r2SCAN+rVV10 gives a surface Si atom (bonded to 3 Si, and to N of the adsorbate; 2.7 Å below the adsorbate-free surface's top heavy atom; one of 2 alike) beside reacted NF3 (split into N (on Si) and 3 × F (on Si)) on silicon (100) surface in the 2×1 reconstruction with one fluorine atom bonded to each dimer atom (at a coverage of 0.85/nm²) (remark: other products may be lower) a shortest Si–Si bond length of 2.36 Å, a longest Si–Si bond length of 2.44 Å and a bond length between surface Si and adsorbate N of 1.81 Å.